Simulation summary

## FeMnNbZr (space group F-43m)
PET-OMat-S (machine-learned potential) results
bulk modulus: 178 GPa

## FeSn8 (space group P-62m)
GGA-PBEsol results
bulk modulus: 57 GPa

## Ga5In3Se5S3 (space group P3m1)
HSE06+D3(BJ) results
theoretical electronic band gap: 1.67 eV

## Al2SeSCl2 (space group Pm), +2.4% uniaxial strain along [010]
r2SCAN+D3(BJ) results
mh* (harmonic average over directions): 1.484 m₀
median optical transition energy: 8.057 eV
strain energy Es: 3.156 meV per atom
stress along the uniaxial loading direction (positive for tension): 1.761 GPa

## Pb5Ba3O8 (space group I4mm)
r²SCAN results
absorption edge at α = 10 μm⁻¹: 2.814 eV
R(589 nm): 21.64 %
589 nm refractive index: 2.740
extinction coefficient at 589 nm: 0.003
193 nm refractive index: 1.584
extinction coefficient at 193 nm: 1.531

## NbO (space group Pm-3m), +2.25% shear strain between [001] and [110]
PET-MAD-S 1.6 (machine-learned potential) results
strain energy Es: 1.594 meV per atom
shear stress: 1.851 GPa

## AgYO2 (space group P6_3/mmc)
r²SCAN results
single-crystal elastic constant C33: 268.9 GPa
single-crystal elastic constant C44: 8.85 GPa
νH: 0.380

## Mn2GeI6 (space group C2/m)
r²SCAN results
magnetic moment per atom: 1.11 μB per atom

## NaK2GeOF5 (space group I4mm)
HSE results
theoretical electronic band gap: 5.35 eV

## CrLaCl2F4 (space group I4/mmm), no spin
r2SCAN+rVV10 results
volume per atom: 22.4 Å^3/atom

## In2CuPd (space group P-6m2)
HISS results
density of states N(E) averaged over approximately EF ± 0.2 eV: 0.323 states/eV per atom

## WNbTa6C4N4 (space group Fmm2)
r²SCAN results
theoretical electronic band gap: 0.00 eV

## Ti7Ag (space group Fm-3m)
revTPSS results
density of states N(E) averaged over approximately EF ± 0.2 eV: 1.886 states/eV per atom

## CuFeAg2P2O8 (space group P-4), +3% uniaxial strain along [001]
GGA-PBEsol results
magnetic moment per atom: 0.36 μB per atom

## MgSb2O6 (space group P-31m)
r²SCAN results
bulk modulus: 132 GPa

## Sn2MgO3 (space group Pmn21), -1% biaxial strain in the (001) plane
HSE results
theoretical electronic band gap: 1.89 eV

## ZnCd2PbSe4 (space group P1)
SCAN results
mh* (harmonic average over directions): 0.732 m₀

## Sn2CdO2Cl2 (space group C2/m)
rev-vdW-DF2 results
theoretical electronic band gap: 2.03 eV

## RuSc6Se2 (space group P-62m), at 6 GPa
r²SCAN results
density of states N(E) averaged over approximately EF ± 0.2 eV: 0.868 states/eV per atom

## Ni4PtFe3 (space group C2/m), -4.5% biaxial strain in the (010) plane
r²SCAN results
magnetic moment per atom: 1.49 μB per atom

## Cu2Te (space group P4/nmm)
r2SCAN+D3(BJ) results
formation energy: 0.05 eV per atom
measured: Cu2Te (phase not stated): formation enthalpy -10 kcal/mol, or -0.145 eV/atom (298 K)

## Sb2AsS2 (space group C2/m)
HSEsol results
theoretical smallest valence-to-conduction band gap at the same k-point: 0.796 eV

## CS2 (space group P42/mnm), at 2 GPa
HSE06+BSE results
exciton binding energy (lowest direct state): 1.580 eV
lowest optically allowed excitonic transition energy: 2.073 eV

## Zn3Se2Te (space group I-4m2), +3% uniaxial strain along [100]
HSE results
theoretical smallest valence-to-conduction band gap at the same k-point: 1.924 eV
median optical transition energy: 6.097 eV
strain energy Es: 4.768 meV per atom
stress along the uniaxial loading direction (positive for tension): 2.124 GPa